DFT results

When the reaction Y* + 3 F* + 2 Si(CH3)3(OCH3)(g) → Y vacancy + YF(OCH3)2(g) + 2 SiF(CH3)3(g) at a top Y atom (originally bonded to 8 F) on YF3(010) surface (1.66 nm² supercell) is calculated with rev-vdW-DF2//r2SCAN+rVV10 (remark: r2SCAN+rVV10 missed its lab check on which materials etch), the energy of the overall reaction per atom removed is 5.70 eV.